According to r2SCAN+rVV10, a free-standing (112) slab of tetragonal (P42/nmc) ZrO<sub>2</sub> with 8 cation layers (indexed on a 3.6 × 3.6 × 5.2 Å cell, with 3 × (O replaced by NH) on each face per 37 Å² cell) (remark: not checked against measurements) has a mean Bader charge of the cations in cation layer 1, counted inward from the surface and averaged over the two faces of 2.54 e, a mean Bader charge of the cations in cation layer 2, counted inward from the surface and averaged over the two faces of 2.61 e, a mean Bader charge of the cations in cation layer 3, counted inward from the surface and averaged over the two faces of 2.67 e and a mean Bader charge of the cations in cation layer 4, counted inward from the surface and averaged over the two faces of 2.69 e.
According to r2SCAN+rVV10, a free-standing (211) film of 5 cation layers cut from antipolar orthorhombic (Pbca) HfO2 (indexed on a 10.0 × 5.2 × 5.0 Å cell, with 8 H2O taken up on each face per 89 Å² cell) (remark: not checked against measurements) has a mean Bader charge of the cations in cation layer 1, counted inward from the surface and averaged over the two faces of 2.66 e, a mean Bader charge of the cations in cation layer 2, counted inward from the surface and averaged over the two faces of 2.66 e and a mean Bader charge of the cations in cation layer 3, counted inward from the surface and averaged over the two faces of 2.66 e.
According to r2SCAN+rVV10, an isolated slab with 8 metal-atom layers built from bulk ferroelectric Pca21 Hf<sub>0.5</sub>Zr<sub>0.5</sub>O<sub>2</sub> in the (110) orientation (polar axis c, Hf and Zr in alternate planes, with 1 HF taken up on each face per 37 Å² cell) (remark: not checked against measurements) has a mean Bader charge of the cations in cation layer 1, counted inward from the surface and averaged over the two faces of 2.66 e, a mean Bader charge of the cations in cation layer 2, counted inward from the surface and averaged over the two faces of 2.67 e, a mean Bader charge of the cations in cation layer 3, counted inward from the surface and averaged over the two faces of 2.67 e and a mean Bader charge of the cations in cation layer 4, counted inward from the surface and averaged over the two faces of 2.67 e.